{"compound": "KLiTa2O6", "space_group": "R3, rhombohedral", "system": "+3% uniaxial deformation along [0001]", "method": "LDA", "remark": "doubtful", "hole effective mass (harmonic mean over directions) [m_0]": 1.777}
{"compound": "scheelite-type silver perrhenate", "system": "+3.6% equibiaxial strain in (100), other strain components zero", "method": "WC", "remark": "doubtful", "hole effective mass (harmonic mean over directions) [m_0]": 2.292}
{"compound": "HfSi3O8", "space_group": "P2/m, monoclinic", "method": "rev-vdW-DF2", "hole effective mass (harmonic mean over directions) [m_0]": 1.616}
{"compound": "Ge2N2O", "space_group": "Imm2, orthorhombic", "system": "+3% strain along the [010] axis, no transverse cell relaxation", "method": "PBEsol+D3(BJ)", "hole effective mass (harmonic mean over directions) [m_0]": 1.436, "strain energy per atom [meV atom⁻¹]": 5.312, "uniaxial tensile stress (negative in compression) [GPa]": 4.408}
{"compound": "WSe3 (tungsten triselenide)", "space_group": "P4/ncc, tetragonal", "method": "GFN1-xTB (tight binding)", "remark": "doubtful: it relaxed to a cell whose proportions differ from the given one's by over 8%", "hole effective mass (harmonic mean over directions) [m_0]": 0.963}
{"compound": "InScO3", "space_group": "P63/mmc, hexagonal", "method": "PBEsol", "remark": "doubtful", "hole effective mass (harmonic mean over directions) [m_0]": 0.696}
{"compound": "ScPO4 (scandium orthophosphate)", "space_group": "I-4, tetragonal", "method": "PBE", "remark": "doubtful", "hole effective mass (harmonic mean over directions) [m_0]": 2.071}
{"compound": "CdMg2SeTe2", "space_group": "P3m1, trigonal", "method": "PBEsol", "hole effective mass (harmonic mean over directions) [m_0]": 0.288, "G_VRH [GPa]": 13.48, "E_Hill [GPa]": 36.44, "elastic tensor component C11 [GPa]": 63.17, "elastic tensor component C12 [GPa]": 31.97}
{"compound": "PbGeS2", "space_group": "Pmc21, orthorhombic", "method": "rev-vdW-DF2", "remark": "doubtful", "hole effective mass (harmonic mean over directions) [m_0]": 0.764}
{"compound": "InGaAl2O6", "space_group": "R3", "method": "PBEsol", "remark": "doubtful", "hole effective mass (harmonic mean over directions) [m_0]": 1.637}
{"compound": "KLaTi2O6", "space_group": "P4/mmm, tetragonal", "system": "[100], [001] shear strain component = +3.6%", "method": "LDA", "remark": "doubtful", "hole effective mass (harmonic mean over directions) [m_0]": 1.266}
{"compound": "RbKCd2F6", "space_group": "Fm-3m", "method": "vdW-DF2", "remark": "doubtful", "hole effective mass (harmonic mean over directions) [m_0]": 1.044}